First-principles data

We ran r²SCAN+rVV10 on one Ne atom on free-standing monolayer 1H-WS2 with a vacancy of one W and three of its S neighbours (cut from the upper face) (remark: the defect has reconstructed, with an atom moved to another site) and found that its ZPE correction (permeation TS minus free-gas reference) is 0.035 eV.